CdHgSSe (Pm), Zn substituting for Cd (site 1 of 2), 1 in 8 by r2SCAN → unit-cell parameter a 6.919 Å, b 4.247 Å, c-axis length 7.349 Å, mean distance between the dopant and its 4 nearest neighbours 2.416 Å, change in cell volume per atom -1.542 %
Sc9ZrAl2 (P4/mmm, tetragonal), Si substitutional on Al, 1 in 4 by r2SCAN → unit-cell parameter a 4.439 Å, c-axis length 13.58 Å, mean distance between the dopant and its 12 nearest neighbours 3.115 Å, change in cell volume per atom -1.347 %
NbMoSSe3 (Pmm2, orthorhombic), As substitutional on S, 1 in 4 by r²SCAN+D3(BJ) → unit-cell parameter a 3.370 Å, b 12.63 Å, c-axis length 5.817 Å, mean distance between the dopant and its 3 nearest neighbours 2.558 Å, change in cell volume per atom 0.225 %
Hf6AgSb2 (P-62m, hexagonal) by r2SCAN → unit-cell parameter a 7.727 Å, c-axis length 3.731 Å, calculated density 12.24 g/cc, average nearest-neighbor distance ⟨dNN⟩ 2.855 Å, shortest interatomic distance 2.709 Å